a free-standing (-101) film of 8 cation layers cut from monoclinic (P21/c) Hf0.5Zr0.5O2, Hf and Zr in alternate planes, with 1 NH3 taken up on each face per 35 Å² cell; r²SCAN+rVV10 (remark: not checked against measurements); average M–NH₃ bond length for surface NH₃ coordinated to 1 cation 2.35 Å; average Bader charge of surface NH₃ bonded to 1 cation 0.08 e; mean cation–O bond length for 2-coordinate O at the surface 2.05 Å; average net atomic charge (Bader) of surface oxygen with 2 cation neighbors -1.30 e; mean cation–O bond length for 3-coordinate O at the surface 2.12 Å; average net atomic charge (Bader) of surface oxygen with 3 cation neighbors -1.32 e